Computed values

With DFT (r2SCAN), we obtain for O6 Se1 Sn1 Zn1 in P312 (keeping the CdSnSeO₆ lattice) (remark: without LO-TO splitting) a top zone-centre optical mode of 631 cm⁻¹.

With BEEF-vdW, we obtain for SrPd2In in R-3m a volume of 25 Å³ per atom.

Calculations on Ga2 In3 P2 Sb3 in R3m (ε_[0001] = -0.5%, uniaxial) with DFT (r2SCAN) yield a strain energy per atom of 0.219 meV per atom and a uniaxial tensile stress (negative in compression) of -0.487 GPa.

With r2SCANh, we obtain for Ag2 Ge1 Hg1 S2 Se2 in C2 a calculated E_g of 0.9 eV.

With DFT (PBEsol), we obtain for F6 Pd1 Sn1 in R-3 (-0.75% equibiaxial strain in (0001)) (remark: without LO-TO splitting) a top zone-centre optical mode of 509 cm⁻¹.

Calculations on ScMo5 in Cmmm with DFT (PBEsol) (remark: without LO-TO splitting) yield a top zone-centre optical mode of 286 cm⁻¹.

Calculations on Mg2Y2LuIn in P-3m1 (+1.5% biaxial strain in the (0001) plane, other dimensions held) with DFT (PBEsol) yield a min. optical phonon freq. at Γ (imag. as negative) of 72.65 cm⁻¹.

With DFT (r2SCAN), we obtain for As1 Bi1 Mg2 O6 in Cmcm an average ε_∞ of 3.435 and a direction-averaged n(0) of 1.853.